{"formula": "SrCaMg2Ag4", "sg": "Pmm2", "xc": "GGA-PBEsol", "density of states within about 0.2 eV of the Fermi energy [states/eV per atom]": 0.455}